compound; space group; functional; mean atomic volume [Å³ per atom]
orthorhombic Cu2CdO3; Pmmn; r2SCAN; 11.8
orthorhombic Li3Ni2Sc3O8; F222; r²SCAN+U; 9.8